Simulation summary

r2SCAN+rVV10 predicts that the band of the bend of OH bonded to Si (mixed with the Si-O stretch of OH bonded to Si; motion of the slab's own bonds; the higher in wavenumber of 2 such; one mode per cell) at the reacting site before the step O-MoCl4* + H2O → O-MoCl3(OH)* + HCl (earlier: MoCl5 binds at O-H and loses Cl as HCl) on α-cristobalite SiO2(101) with 4.9 single silanols per nm² (1.6 nm² cell) has a weight of the assigned motion in the band of 58 %.